DFT results

1. ZrPdCuIn (P42/mmc): r²SCAN density 9.077 g/cm³, mean distance to the nearest neighbour 2.816 Å
2. RbCaVI2Cl4 (C2), AFM, alternating (110) planes: GGA-PBEsol density 3.183 g/cm³, mean distance to the nearest neighbour 2.588 Å
3. copper vanadium selenide (Pmn21): r²SCAN density 5.558 g/cm³, mean distance to the nearest neighbour 2.344 Å, lattice constant a 7.703 Å, lattice constant b 6.682 Å, lattice constant c 6.471 Å, shortest distance from Cu to another atom 2.392 Å
4. Sc2AlCo3 (R-3m): r²SCAN density 5.824 g/cm³, mean distance to the nearest neighbour 2.523 Å, lattice constant a 5.041 Å, lattice constant c 11.41 Å, mean distance from the Al site to its 6 nearest neighbours 2.395 Å
5. BiGaCl6 (R-3): HSE density 3.993 g/cm³, mean distance to the nearest neighbour 2.424 Å, lattice constant a 6.380 Å, lattice constant c 17.39 Å, mean distance from the Ga site to its 6 nearest neighbours 2.379 Å
6. Ti3ZrC4 (Cmmm): r²SCAN density 5.369 g/cm³, mean distance to the nearest neighbour 2.194 Å, lattice constant a 6.275 Å, lattice constant b 8.871 Å, lattice constant c 3.143 Å, mean distance from the Zr site to its 6 nearest neighbours 2.269 Å
7. NbPd3Pt5 (Imm2): r²SCAN density 16.74 g/cm³, mean distance to the nearest neighbour 2.743 Å, lattice constant a 3.931 Å, lattice constant b 8.381 Å, lattice constant c 8.357 Å, mean distance from the Pt site to its 12 nearest neighbours 2.792 Å
8. ordered La4AsTe2Se0.5S0.5 (C2/m): r²SCAN density 6.255 g/cm³, mean distance to the nearest neighbour 3.077 Å, lattice constant a 15.26 Å, lattice constant b 8.834 Å, lattice constant c 8.985 Å, β of the conventional cell 124.4 °
9. LiScPb2O6 (R3): r²SCAN density 7.406 g/cm³, mean distance to the nearest neighbour 2.090 Å, lattice constant a 5.469 Å, mean distance from the Sc site to its 6 nearest neighbours 2.128 Å
10. UNi4Al (F-43m), ε_biax = +1% in the (001) plane: r²SCAN density 10.40 g/cm³, mean distance to the nearest neighbour 2.520 Å, shortest distance from Al to its first shell of neighbours 2.797 Å, longest distance from Al to its first shell of neighbours 2.959 Å, strain normal to the (001) plane -1.208 %
11. MnGe (P6/mmm): r²SCAN density 6.970 g/cm³, mean distance to the nearest neighbour 2.519 Å, lattice constant a 5.074 Å, lattice constant c 4.089 Å, mean distance from the Mn site to its 10 nearest neighbours 2.528 Å
12. YC12 (Fm-3m): r²SCAN density 4.126 g/cm³, mean distance to the nearest neighbour 1.565 Å, lattice constant a 7.212 Å, mean distance from the C site to its 5 nearest neighbours 1.745 Å